Calculated properties

We ran r2SCAN+rVV10 on the (01-11) surface of Na6BiS2 [P-3m1, trigonal] and found that its surface energy per unit area is 0.30 J m-2. When the (201) surface of Ni8Al2Si [P4/mmm, tetragonal] is calculated with r²SCAN, the surface energy per unit area is 2.40 J m-2. We ran r²SCAN on the (113) surface of Sc2ZrGe3 [Cmcm] and found that its surface energy per unit area is 1.17 J m-2. When the (102) surface of Ti6IrSnO [Pmn2_1, orthorhombic] is calculated with GGA-PBEsol, the surface energy per unit area is 2.06 J m-2. When the (110) surface of Cu4AgAu3 [I4/mmm, tetragonal] is calculated with r²SCAN, the surface energy per unit area is 1.28 J m-2. We ran r2SCAN+rVV10 on the (102) surface of In6Se7 [P2_1/m, monoclinic] and found that its surface energy per unit area is 0.43 J m-2. We ran r²SCAN on the (110) surface of CdSiN2 [Pna2_1, orthorhombic] and found that its surface energy per unit area is 1.75 J m-2. We ran r²SCAN on the (151) surface of Pr2PdSn6 [Cmmm, orthorhombic] and found that its surface energy per unit area is 0.84 J m-2. We ran r²SCAN on the (01-12) surface of TaW2Mo2 [R-3m] and found that its surface energy per unit area is 3.53 J m-2. When the (110) surface of cubic Pr2O3 is calculated with r²SCAN, the surface energy per unit area is 1.10 J m-2. When the (001) surface of GdCd5AlSn5Sb3As9 [P1, triclinic] is calculated with r²SCAN, the surface energy per unit area is 0.55 J m-2. When the (010) surface of Pd5Au4Sn [Cmmm, orthorhombic] is calculated with r²SCAN, the surface energy per unit area is 1.08 J m-2. We ran r²SCAN on the (001) surface of W5Ge2 [I4/mmm, tetragonal] and found that its surface energy per unit area is 1.28 J m-2. We ran r2SCAN+rVV10 on the (0001) surface of BiSbS3 [R3m, rhombohedral] and found that its surface energy per unit area is 0.15 J m-2. When the (110) surface of Na3CuMgMo3O12 [Ia-3, cubic] is calculated with r²SCAN, the surface energy per unit area is 0.56 J m-2. We ran r²SCAN on the (010) surface of AgCr2F7 [Imma, orthorhombic] and found that its surface energy per unit area is 0.83 J m-2.